{"compound": "ScOF", "space_group": "#92", "system": "chlorine-on-oxygen substitution, 12.5% Cl doping", "method": "DFT (r2SCAN)", "length of lattice vector a [angstrom]": 4.969, "c [angstrom]": 6.498, "doped-site bond distance d_avg, averaged over the 3 nearest neighbours [angstrom]": 2.503, "relative variation of the volume per atom [%]": 5.928}
{"compound": "Sc10Ge3Te3", "space_group": "#157", "method": "DFT (r2SCAN)", "length of lattice vector a [angstrom]": 8.218, "c [angstrom]": 5.824}
{"compound": "MgGa2", "space_group": "#139", "method": "DFT (r2SCAN)", "length of lattice vector a [angstrom]": 3.031, "c [angstrom]": 11.96}
{"compound": "Ga3Al5As3Sb5", "space_group": "#8", "system": "sulfur-on-arsenic substitution (site 1 of 3), 1 out of 9", "method": "DFT (r2SCAN)", "length of lattice vector a [angstrom]": 7.354, "b-axis lattice constant [angstrom]": 4.240, "c [angstrom]": 27.64}
{"compound": "CuBC4N4", "space_group": "#215", "system": "tin-on-boron substitution, 1 out of 4", "method": "DFT (r2SCAN)", "length of lattice vector a [angstrom]": 5.520, "doped-site bond distance d_avg, averaged over the 4 nearest neighbours [angstrom]": 2.081, "relative variation of the volume per atom [%]": 7.679}
{"compound": "CaMg2S3", "space_group": "#71", "method": "hybrid DFT (HSE06)", "length of lattice vector a [angstrom]": 3.775, "b-axis lattice constant [angstrom]": 5.438, "c [angstrom]": 11.36, "mass density [g/cm³]": 2.633, "average distance from each atom to its closest neighbor [angstrom]": 2.611, "separation of the closest pair of atoms [angstrom]": 2.567}
{"compound": "K2NaTlI4", "space_group": "P2/m", "method": "DFT (r2SCAN)", "length of lattice vector a [angstrom]": 8.486, "b-axis lattice constant [angstrom]": 4.899, "c [angstrom]": 8.554}
{"compound": "InGa3Al2N6", "space_group": "P3m1", "method": "DFT (r2SCAN)", "length of lattice vector a [angstrom]": 3.214, "c [angstrom]": 15.75}
{"compound": "Cu2ZnSnSSe3", "space_group": "P1", "system": "In substituting for Sn, 1 in 4", "method": "DFT (r2SCAN)", "length of lattice vector a [angstrom]": 5.609, "b-axis lattice constant [angstrom]": 5.615, "c [angstrom]": 6.883, "doped-site bond distance d_avg, averaged over the 4 nearest neighbours [angstrom]": 2.566, "relative variation of the volume per atom [%]": -0.170}
{"compound": "Mg5ZnO6", "space_group": "#47", "system": "nitrogen-on-oxygen substitution (site 3 of 4), 1 out of 24", "method": "DFT (r2SCAN)", "length of lattice vector a [angstrom]": 2.985, "b-axis lattice constant [angstrom]": 4.200, "c [angstrom]": 8.948, "doped-site bond distance d_avg, averaged over the 6 nearest neighbours [angstrom]": 2.105, "relative variation of the volume per atom [%]": 0.256}
{"compound": "NbWV2O8", "space_group": "Cm", "system": "F substituting for O (site 4 of 8), 1 in 24", "method": "DFT (r2SCAN)", "length of lattice vector a [angstrom]": 12.52, "b-axis lattice constant [angstrom]": 3.867, "c [angstrom]": 6.632, "doped-site bond distance d_avg, averaged over the 4 nearest neighbours [angstrom]": 2.188, "relative variation of the volume per atom [%]": 1.160}
{"compound": "PtNi2Cu3Al6", "space_group": "#99", "system": "palladium-on-nickel substitution (site 1 of 2), 1 out of 8", "method": "DFT (r2SCAN)", "length of lattice vector a [angstrom]": 2.938, "c [angstrom]": 17.91, "doped-site bond distance d_avg, averaged over the 14 nearest neighbours [angstrom]": 2.713, "relative variation of the volume per atom [%]": 0.959}
{"compound": "MgTeMoO6", "system": "Ta substituting for Mo in a sheet, 1 in 4", "method": "DFT (r2SCAN)", "length of lattice vector a [angstrom]": 4.996, "b-axis lattice constant [angstrom]": 5.236, "vertical distance between the top and bottom atoms [angstrom]": 7.677, "doped-site bond distance d_avg, averaged over the 4 nearest neighbours [angstrom]": 1.872, "relative change in area per atom [%]": -1.403}
{"compound": "Ti2TaSi6", "space_group": "#21", "method": "DFT (r2SCAN)", "length of lattice vector a [angstrom]": 4.737, "b-axis lattice constant [angstrom]": 8.175, "c [angstrom]": 6.561}
{"compound": "Mg2Zn4Se3Te3", "space_group": "#8", "method": "DFT (r2SCAN)", "length of lattice vector a [angstrom]": 15.73, "b-axis lattice constant [angstrom]": 4.232, "c [angstrom]": 10.11}
{"compound": "Ga5Al3N4P4", "space_group": "#160", "method": "DFT (r2SCAN)", "length of lattice vector a [angstrom]": 3.509, "c [angstrom]": 69.55}